Simulation summary

Q: What does r2SCAN meta-GGA give for MgNbGa<sub>2</sub> (space group No. 123)?
A: The shortest Mg–Ga distance is 2.83 Å and the shortest Nb–Ga distance is 2.83 Å.

Q: What does r2SCAN meta-GGA give for MnPdCu<sub>2</sub> (space group No. 59)?
A: The Cu–Cu nearest-neighbor distance is 2.62 Å, the shortest Pd–Cu distance is 2.62 Å and the shortest Mn–Pd distance is 2.64 Å.

Task: estimate the r2SCAN meta-GGA result for CrPdAl<sub>2</sub> (space group No. 123).
Answer: shortest Pd–Al distance 2.63 Å and shortest Cr–Al distance 2.68 Å

Task: estimate the r2SCAN+U result for Ce2U3O10 (space group P-1).
Answer: shortest U–O distance 2.20 Å and shortest Ce–O distance 2.36 Å

Q: What does r2SCAN meta-GGA give for BaNi<sub>2</sub>Cu<sub>3</sub> (space group No. 63)?
A: The shortest Ni–Cu distance is 2.42 Å and the shortest Ba–Cu distance is 3.08 Å.

Task: estimate the r2SCAN meta-GGA result for Ta2VTe4 (space group C2/m).
Answer: shortest V–Te distance 2.74 Å and shortest Ta–Te distance 2.75 Å

Task: estimate the r2SCAN+U+rVV10 result for MnInGaBr<sub>4</sub> (space group No. 11).
Answer: shortest Mn–Br distance 2.48 Å, shortest Ga–Br distance 2.96 Å and shortest In–Br distance 3.19 Å

Task: estimate the r2SCAN meta-GGA result for PrMgSi2 (space group I41/amd).
Answer: Si–Si nearest-neighbor distance 2.32 Å, shortest Mg–Si distance 2.77 Å and shortest Pr–Si distance 3.12 Å

Task: estimate the r2SCAN meta-GGA result for LiScMo<sub>2</sub>O<sub>8</sub> (space group No. 164).
Answer: shortest Mo–O distance 1.70 Å, shortest Sc–O distance 2.09 Å and shortest Li–O distance 2.28 Å

Task: estimate the r2SCAN meta-GGA result for ScZnSn (space group No. 194).
Answer: Zn–Zn nearest-neighbor distance 2.61 Å, shortest Zn–Sn distance 2.64 Å, shortest Sc–Zn distance 2.84 Å and shortest Sc–Sn distance 3.01 Å

Task: estimate the r2SCAN meta-GGA result for MnRhGa (space group No. 194).
Answer: shortest Rh–Ga distance 2.47 Å and Mn–Mn nearest-neighbor distance 2.67 Å

Task: estimate the r2SCAN+rVV10 result for Cs<sub>2</sub>Ag<sub>2</sub>ThS<sub>4</sub> (space group No. 12).
Answer: shortest Ag–S distance 2.56 Å, shortest Th–S distance 2.80 Å and shortest Cs–S distance 3.49 Å

Q: What does r2SCAN+rVV10 give for Ca<sub>4</sub>As<sub>2</sub>Se (space group No. 227)?
A: The shortest Ca–As distance is 2.90 Å and the shortest Ca–Se distance is 2.92 Å.

Q: What does r2SCAN meta-GGA give for TaNi<sub>12</sub>Ga<sub>3</sub> (space group No. 123)?
A: The shortest Ni–Ga distance is 2.48 Å, the Ni–Ni nearest-neighbor distance is 2.50 Å and the shortest Ta–Ni distance is 2.53 Å.

Q: What does r2SCAN+U+rVV10 give for MnHoCsCl₆ (space group P312)?
A: The shortest Mn–Cl distance is 2.55 Å, the shortest Ho–Cl distance is 2.62 Å and the shortest Cs–Cl distance is 3.43 Å.

Task: estimate the r2SCAN meta-GGA result for KCdPO<sub>4</sub> (space group No. 63).
Answer: shortest P–O distance 1.53 Å, shortest Cd–O distance 2.19 Å and shortest K–O distance 2.59 Å

Q: What does r2SCAN+rVV10 give for Pa2Br8F (space group Immm)?
A: The shortest Pa–F distance is 2.26 Å and the shortest Pa–Br distance is 2.65 Å.

Q: What does r2SCAN+U give for Li<sub>7</sub>Ni<sub>5</sub>O<sub>12</sub> (space group No. 5)?
A: The shortest Ni–O distance is 1.87 Å and the shortest Li–O distance is 1.99 Å.

Task: estimate the r2SCAN meta-GGA result for Cs2Ag2PbF6 (space group C2/m).
Answer: shortest Ag–F distance 2.17 Å, shortest Pb–F distance 2.44 Å and shortest Cs–F distance 2.95 Å

Task: estimate the r2SCAN meta-GGA result for Nd2Co5B2 (space group Cmcm).
Answer: shortest Co–B distance 2.01 Å, Co–Co nearest-neighbor distance 2.51 Å and shortest Nd–Co distance 2.88 Å

Q: What does r2SCAN meta-GGA give for LaMgPd4Ga2 (space group R-3m)?
A: The shortest Mg–Pd distance is 2.56 Å, the shortest Pd–Ga distance is 2.60 Å and the shortest La–Pd distance is 3.11 Å.

Q: What does r2SCAN meta-GGA give for Mg2Cr3VS8 (space group R-3m)?
A: The shortest Mg–S distance is 2.42 Å, the shortest Cr–S distance is 2.43 Å and the shortest V–S distance is 2.45 Å.

Q: What does r2SCAN+rVV10 give for Li<sub>3</sub>NdPm<sub>2</sub>Te<sub>6</sub> (space group No. 12)?
A: The shortest Li–Te distance is 3.05 Å, the shortest Pm–Te distance is 3.14 Å and the shortest Nd–Te distance is 3.16 Å.

Q: What does r2SCAN meta-GGA give for Er11In6Si4 (space group I4/mmm)?
A: The shortest Er–Si distance is 2.78 Å, the In–In nearest-neighbor distance is 2.91 Å and the shortest Er–In distance is 3.04 Å.

Task: estimate the r2SCAN meta-GGA result for Co<sub>2</sub>Ni<sub>3</sub>As<sub>2</sub> (space group No. 72).
Answer: shortest Ni–As distance 2.31 Å and shortest Co–As distance 2.33 Å

Task: estimate the r2SCAN+rVV10 result for KPu<sub>2</sub>Br<sub>8</sub> (space group No. 2).
Answer: shortest Pu–Br distance 2.71 Å and shortest K–Br distance 3.29 Å

Task: estimate the r2SCAN+rVV10 result for K<sub>2</sub>Pb<sub>2</sub>TeS<sub>2</sub> (space group No. 12).
Answer: shortest Pb–S distance 2.65 Å, shortest Pb–Te distance 3.14 Å and K–K nearest-neighbor distance 3.37 Å

Q: What does r2SCAN+rVV10 give for Rb3Bi3NpS8 (space group R-3m)?
A: The shortest Np–S distance is 2.71 Å, the shortest Bi–S distance is 2.83 Å and the shortest Rb–S distance is 3.30 Å.

Q: What does r2SCAN+rVV10 give for K2ZrCl4F2 (space group C2/m)?
A: The shortest Zr–F distance is 1.98 Å, the shortest Zr–Cl distance is 2.49 Å and the shortest K–F distance is 2.68 Å.

Q: What does r2SCAN meta-GGA give for Mg<sub>4</sub>PtGa<sub>3</sub> (space group No. 25)?
A: The shortest Pt–Ga distance is 2.52 Å, the Ga–Ga nearest-neighbor distance is 2.60 Å, the shortest Mg–Pt distance is 2.70 Å and the shortest Mg–Ga distance is 2.77 Å.

Task: estimate the r2SCAN meta-GGA result for Sc3ZnN (space group R-3c).
Answer: shortest Sc–N distance 2.21 Å and shortest Sc–Zn distance 2.80 Å

Task: estimate the r2SCAN+rVV10 result for Rb<sub>2</sub>ReBr<sub>4</sub>F<sub>2</sub> (space group No. 12).
Answer: shortest Re–F distance 1.96 Å, shortest Re–Br distance 2.52 Å and shortest Rb–F distance 2.83 Å